1. TiWB (titanium tungsten boride) (space group Cmcm, no. 63), (151) slab: r2SCAN surface formation energy 3.39 J/m²
2. GeHo2MgO6 (space group P21/c, no. 14), (11-3) slab: r2SCAN surface formation energy 1.51 J/m²